DFT results

## Mg6Pd2Au (P42/mnm)
DFT-r2SCAN results
number of 4d electrons per palladium atom in filled states: 9.7
centroid of the occupied Pd 4d PDOS (E_F = 0): -3.11 eV
number of 5d electrons per gold atom in filled states: 9.8
centroid of the occupied Au 5d PDOS (E_F = 0): -5.53 eV

## SnN2Se2 (C2/m)
r2SCAN + spin-orbit coupling results
spin-splitting energy ΔE (VB): 0.00 meV
spin-splitting coefficient α_VB: 0.00 eV Å
energy separation of the spin-split conduction bands: 0.00 meV
spin-splitting parameter α of the conduction band: 0.00 eV Å